First-principles data

Calculations on Pb2Ca (I4_1/amd, no. 141) with r2SCAN yield a net magnetization of 0.00 μB per atom.
Calculations on Nb2ThSi2C (P4/mmm, no. 123) with r2SCAN yield a net magnetization of 0.00 μB per atom.
With r2SCAN, we obtain for lithium indium molybdate (C2/c, no. 15) a net magnetization of 0.00 μB per atom.
Calculations on Ca3SnSe4 (I4132) with r2SCAN yield a net magnetization of 0.00 μB per atom.
Calculations on CdI2-type MgI2 (P-3m1) with HSE06+D3 yield a net magnetization of 0.00 μB per atom.
With r²SCAN+rVV10, we obtain for LaPdBi (F-43m) a net magnetization of 0.00 μB per atom.
Calculations on AuPdLi2 (Fm-3m, no. 225) with r2SCAN yield a net magnetization of 0.00 μB per atom.
With r2SCAN, we obtain for Mg4NdCa2Ge4 (Imm2, no. 44) (remark: 4f moments left out) a net magnetization of 0.00 μB per atom.